Relaxed structures from a DFT study of the reaction O-Zr(NEtMe)(OH)2* + H2O → O-Zr(OH)3* + HNEtMe (co-reactant's ligand exchange; following O-H* + Zr(NEtMe)4 → O-Zr(NEtMe)3* + HNEtMe and then O-Zr(NEtMe)3* + H2O → O-Zr(NEtMe)2(OH)* + HNEtMe and then O-Zr(NEtMe)2(OH)* + H2O → O-Zr(NEtMe)(OH)2* + HNEtMe; the grafted Zr is bonded to one O and one OH of the surface) on α-cristobalite SiO2(101) with 4.9 single silanols per nm²

They can include metastable forms, forms that only their symmetry keeps from distorting, and reference structures, such as a clean host or a free molecule. Many lattices were held, and may come from another functional. Learned potentials proposed many of the starting structures, and made any amorphous part.

A slab (18 H, 67 O, 32 Si and 1 Zr atoms), relaxed in r2SCAN+rVV10 with the first 40 atoms held:
118
Lattice="12.8567 0 0 -2.0524 12.6918 0 0 0 27.5" pbc="T T F"
H 7.08 2.814 6
H 3.353 5.987 6
H -0.375 9.16 6
H 8.755 12.333 6
H 1.73 0.184 6.474
H 10.859 3.357 6.474
H 7.132 6.53 6.474
H 3.405 9.703 6.474
O 5.86 1.102 7.332
O 2.133 4.275 7.332
O 11.262 7.448 7.332
O 7.535 10.621 7.332
Si 6.589 2.542 7.355
Si 2.862 5.715 7.355
Si -0.866 8.888 7.355
Si 8.264 12.061 7.355
Si 2.254 0.294 7.843
O 9.266 0.518 7.774
Si 11.383 3.467 7.843
O 5.539 3.691 7.774
Si 7.656 6.64 7.843
O 1.812 6.864 7.774
Si 3.929 9.813 7.843
O 10.942 10.037 7.774
O 0 2.816 7.898
O 9.129 5.989 7.898
O 5.402 9.162 7.898
O 1.675 12.335 7.898
Si 5.232 0.017 8.345
O 2.383 1.84 8.29
Si 1.505 3.19 8.345
O 11.512 5.013 8.29
Si 10.634 6.363 8.345
O 7.785 8.186 8.29
Si 6.907 9.536 8.345
O 4.058 11.358 8.29
O 7.806 2.577 8.414
O 4.078 5.75 8.414
O 0.351 8.923 8.414
O 9.48 12.096 8.414
Si 9.109 1.721 8.851
O 10.408 2.678 8.866
Si 5.378 4.892 8.853
O 6.679 5.851 8.865
Si 1.651 8.063 8.852
O 2.953 9.021 8.866
Si 10.779 11.237 8.853
O -0.774 12.191 8.867
O 5.223 0.665 9.823
O 1.533 3.836 9.822
O 10.665 7.018 9.817
O 6.906 10.174 9.831
O 1.467 7.452 10.336
O 10.559 10.66 10.346
O 8.94 1.145 10.353
O 5.201 4.311 10.35
O 0.108 2.163 11.249
O 9.186 5.368 11.217
Si 4.561 0.453 11.279
Si 0.874 3.592 11.27
Si 9.985 6.777 11.254
O 5.446 8.554 11.298
Si 6.258 9.954 11.287
O 1.737 11.724 11.29
O 3.564 1.668 11.637
O -0.163 4.792 11.592
O 8.969 7.988 11.584
O 5.262 11.176 11.648
Si 9.441 1.39 11.876
Si 5.681 4.537 11.882
Si 1.934 7.686 11.87
Si 11.074 10.853 11.871
O 10.899 0.766 12.149
O 7.154 3.925 12.139
O 3.402 7.069 12.148
O -0.318 10.211 12.053
O 9.554 2.959 12.229
O 5.807 6.111 12.229
O 2.067 9.257 12.194
O -1.647 12.416 12.251
O 5.769 0.508 12.362
Si 12.458 1.117 12.387
O 2.025 3.639 12.402
Si 8.699 4.322 12.361
O 11.138 6.78 12.389
Si 4.942 7.463 12.391
O 7.43 9.973 12.403
Si 1.215 10.623 12.372
Si -0.393 5.918 12.737
Si 8.748 9.097 12.746
Si 5.037 12.36 12.723
O 8.374 0.634 12.836
Si 3.348 2.789 12.801
O 4.635 3.778 12.847
O 0.875 6.919 12.827
O 10.026 10.082 12.841
O 8.938 5.002 13.825
O 1.447 11.193 13.847
O -0.158 1.783 13.852
O 5.157 8.083 13.892
H 0.748 1.737 14.196
O 3.011 2.138 14.234
H 9.85 4.962 14.152
O -0.752 5.205 14.158
H 6.078 8.091 14.196
O 8.383 8.359 14.153
O 4.68 11.734 14.203
H 8.769 7.489 14.312
H -0.316 4.368 14.361
H 5.126 10.935 14.516
H 3.705 1.662 14.759
H 4.02 9.096 15.361
H 5.731 1.217 15.482
Zr 2.531 11.437 15.478
O 4.905 0.736 15.581
O 3.686 9.884 15.805
O 1.239 11.273 16.91
H 0.945 10.625 17.55

A slab (18 H, 67 O, 32 Si and 1 Zr atoms), relaxed in r2SCAN+rVV10 with the first 40 atoms held:
118
Lattice="12.8567 0 0 -2.0524 12.6918 0 0 0 27.5" pbc="T T F"
H 7.08 2.814 6
H 3.353 5.987 6
H -0.375 9.16 6
H 8.755 12.333 6
H 1.73 0.184 6.474
H 10.859 3.357 6.474
H 7.132 6.53 6.474
H 3.405 9.703 6.474
O 5.86 1.102 7.332
O 2.133 4.275 7.332
O 11.262 7.448 7.332
O 7.535 10.621 7.332
Si 6.589 2.542 7.355
Si 2.862 5.715 7.355
Si -0.866 8.888 7.355
Si 8.264 12.061 7.355
Si 2.254 0.294 7.843
O 9.266 0.518 7.774
Si 11.383 3.467 7.843
O 5.539 3.691 7.774
Si 7.656 6.64 7.843
O 1.812 6.864 7.774
Si 3.929 9.813 7.843
O 10.942 10.037 7.774
O 0 2.816 7.898
O 9.129 5.989 7.898
O 5.402 9.162 7.898
O 1.675 12.335 7.898
Si 5.232 0.017 8.345
O 2.383 1.84 8.29
Si 1.505 3.19 8.345
O 11.512 5.013 8.29
Si 10.634 6.363 8.345
O 7.785 8.186 8.29
Si 6.907 9.536 8.345
O 4.058 11.358 8.29
O 7.806 2.577 8.414
O 4.078 5.75 8.414
O 0.351 8.923 8.414
O 9.48 12.096 8.414
Si 9.109 1.721 8.85
Si 1.649 8.063 8.849
Si 10.78 11.238 8.85
O 10.408 2.677 8.866
Si 5.377 4.893 8.854
O 6.68 5.849 8.865
O 2.952 9.02 8.868
O -0.773 12.193 8.867
O 5.244 0.665 9.826
O 1.543 3.84 9.819
O 10.641 7.012 9.824
O 6.921 10.157 9.837
O 8.947 1.133 10.349
O 5.185 4.314 10.349
O 1.441 7.455 10.33
O 10.576 10.658 10.341
O 0.104 2.174 11.233
Si 4.582 0.43 11.276
Si 0.882 3.595 11.266
O 9.197 5.383 11.278
Si 9.994 6.793 11.284
O 5.467 8.53 11.318
Si 6.292 9.919 11.299
O 1.772 11.694 11.26
O 3.579 1.632 11.649
O -0.143 4.797 11.599
O 8.993 8.01 11.637
O 5.288 11.151 11.641
Si 9.461 1.386 11.866
Si 5.688 4.525 11.876
Si 1.951 7.66 11.852
Si -1.751 10.869 11.857
O -0.29 10.211 12.04
O 10.917 0.755 12.141
O 7.154 3.883 12.089
O 3.415 7.021 12.067
O 9.565 2.953 12.211
O 2.101 9.231 12.197
O -1.599 12.437 12.216
O 5.819 6.089 12.251
Si 1.247 10.598 12.341
O 5.779 0.456 12.379
Si 12.475 1.118 12.369
O 2.036 3.616 12.397
Si 8.685 4.302 12.376
O 11.177 6.795 12.387
Si 4.941 7.437 12.407
O 7.453 9.962 12.42
Si -0.372 5.92 12.749
Si 5.074 12.339 12.702
O 8.395 0.624 12.832
Si 3.36 2.772 12.794
O 4.648 3.752 12.846
O 0.907 6.911 12.837
Si 8.801 9.131 12.799
O 10.063 10.137 12.847
O -0.138 1.774 13.84
O 1.497 11.191 13.816
O 8.818 4.901 13.875
O 5.193 7.989 13.903
H 0.775 1.743 14.167
O 3.019 2.124 14.233
H 9.705 5.111 14.194
O -0.71 5.205 14.171
O 4.752 11.676 14.194
H -0.359 4.319 14.317
O 8.658 8.487 14.274
H 7.881 7.942 14.434
H 4.602 8.599 14.395
H 5.285 10.916 14.473
H 3.717 1.635 14.729
Zr 2.679 11.399 15.363
O 4.972 0.691 15.525
H 5.755 1.246 15.499
O 3.86 9.739 15.564
H 3.632 9.127 16.272
O 1.572 11.042 16.887
H 0.941 11.107 17.6

A slab (18 H, 67 O, 32 Si and 1 Zr atoms), relaxed in r2SCAN+rVV10 with the first 40 atoms held:
118
Lattice="12.8567 0 0 -2.0524 12.6918 0 0 0 27.5" pbc="T T F"
H 7.08 2.814 6
H 3.353 5.987 6
H -0.375 9.16 6
H 8.755 12.333 6
H 1.73 0.184 6.474
H 10.859 3.357 6.474
H 7.132 6.53 6.474
H 3.405 9.703 6.474
O 5.86 1.102 7.332
O 2.133 4.275 7.332
O 11.262 7.448 7.332
O 7.535 10.621 7.332
Si 6.589 2.542 7.355
Si 2.862 5.715 7.355
Si -0.866 8.888 7.355
Si 8.264 12.061 7.355
Si 2.254 0.294 7.843
O 9.266 0.518 7.774
Si 11.383 3.467 7.843
O 5.539 3.691 7.774
Si 7.656 6.64 7.843
O 1.812 6.864 7.774
Si 3.929 9.813 7.843
O 10.942 10.037 7.774
O 0 2.816 7.898
O 9.129 5.989 7.898
O 5.402 9.162 7.898
O 1.675 12.335 7.898
Si 5.232 0.017 8.345
O 2.383 1.84 8.29
Si 1.505 3.19 8.345
O 11.512 5.013 8.29
Si 10.634 6.363 8.345
O 7.785 8.186 8.29
Si 6.907 9.536 8.345
O 4.058 11.358 8.29
O 7.806 2.577 8.414
O 4.078 5.75 8.414
O 0.351 8.923 8.414
O 9.48 12.096 8.414
Si 9.109 1.721 8.849
Si 1.649 8.063 8.85
Si 10.78 11.238 8.85
O 10.409 2.677 8.866
Si 5.377 4.892 8.854
O 6.68 5.848 8.865
O 2.952 9.02 8.867
O -0.773 12.193 8.866
O 5.245 0.662 9.827
O 1.544 3.84 9.819
O 10.641 7.008 9.825
O 6.923 10.158 9.836
O 8.944 1.133 10.348
O 5.183 4.315 10.349
O 1.442 7.457 10.332
O 10.572 10.662 10.342
O 0.108 2.166 11.228
Si 4.584 0.424 11.278
Si 0.883 3.59 11.264
O 9.2 5.377 11.282
Si 9.996 6.787 11.287
O 5.473 8.52 11.307
Si 6.292 9.912 11.296
O 1.772 11.688 11.261
O -0.145 4.788 11.599
O 8.996 8.004 11.638
O 5.285 11.139 11.642
O 3.581 1.626 11.652
Si 9.458 1.38 11.866
Si 5.687 4.522 11.877
Si 1.95 7.658 11.855
Si -1.754 10.867 11.859
O -0.293 10.208 12.035
O 10.917 0.751 12.134
O 7.152 3.878 12.086
O 3.416 7.022 12.068
O 9.562 2.946 12.218
O 2.096 9.229 12.205
O -1.6 12.434 12.226
O 5.818 6.085 12.255
Si 1.242 10.595 12.342
O 5.779 0.446 12.383
Si 12.473 1.115 12.366
O 2.036 3.61 12.395
Si 8.683 4.296 12.378
O 11.179 6.788 12.388
Si 4.944 7.435 12.404
O 7.452 9.954 12.418
Si -0.37 5.911 12.75
Si 5.074 12.327 12.704
O 8.395 0.612 12.83
Si 3.36 2.768 12.794
O 4.648 3.748 12.846
O 0.909 6.902 12.836
Si 8.8 9.126 12.8
O 10.061 10.133 12.847
O -0.147 1.783 13.835
O 1.482 11.195 13.816
O 8.81 4.893 13.879
O 5.198 8.004 13.894
H 0.764 1.751 14.166
O 3.018 2.122 14.235
H 9.694 5.113 14.199
O -0.703 5.192 14.171
O 4.754 11.659 14.195
H -0.379 4.293 14.298
O 8.655 8.481 14.273
H 7.861 7.963 14.442
H 4.59 8.592 14.393
H 5.282 10.891 14.46
H 3.714 1.63 14.728
Zr 2.671 11.392 15.359
O 4.976 0.68 15.518
H 5.752 1.246 15.51
O 3.82 9.71 15.543
H 3.568 9.1 16.245
O 1.574 11.044 16.899
H 0.99 11.293 17.613
